DFT results

Q: What does r2SCAN give for Sc2TaVO8 in I-4 (-3% biaxial strain in the (001) plane)?
A: The calculated band-gap energy is 2.84 eV.

Q: What does PET-OMat-S (machine-learned potential) give for BaMgAgN in F-43m?
A: The atomic volume is 22.1 Å³ per atom.

Q: What does PBEsol give for LaGa5Al2O12 in R3?
A: The electron effective mass is 0.29 m_0.

Task: estimate the PBEsol result for beta-Ga2O3 in C2/m.
Answer: bulk modulus 170 GPa
Measurements on Ga2O3 (C2/m) find a bulk modulus of 185 GPa (β, Voigt average from measured single-crystal stiffnesses).

Task: estimate the GFN1-xTB (tight binding) result for SnSi7C8 in R3m ((0001) in-plane biaxial strain of +0.5%).
Answer: electron effective mass 0.72 m_0

Task: estimate the optB86b-vdW result for TiSi3O8 in P-4 (remark: doubtful: it includes the strain energy of another functional's geometry).
Answer: formation energy from the elements -2.95 eV per atom

Task: estimate the PBE result for HfNbSi2O8 in P2 (uniaxial [100] strain of -3.6%, laterally clamped) (remark: doubtful: the average over energy may be far from the value at the Fermi level itself, and can even change the other way).
Answer: average DOS within approximately ±0.4 eV of the Fermi level 0.305 states/eV per atom

Task: estimate the BLYP result for WCoAl in P3112.
Answer: atomic volume 14.1 Å³ per atom

Q: What does PBE give for TaNbW2Se8 in P-6m2 (-1% axial strain in the [11-20] direction)?
A: The calculated band-gap energy is 0.00 eV.

Q: What does rev-vdW-DF2 give for Ge2BiGaTe5 in P3m1 (ordered, space group P3m1, 20% unlike pairs)?
A: The atomic volume is 29.0 Å³ per atom.

Q: What does PBEsol give for HfNb2TiO8 in Cmm2?
A: The magnetic moment is 0.13 μB per atom.

Task: estimate the PBEsol result for AgTlI2 in I4/mcm ((001) in-plane biaxial strain of +0.5%).
Answer: wavenumber of the lowest-lying optical phonon at the Brillouin zone centre (negative if imaginary) 19.03 cm-1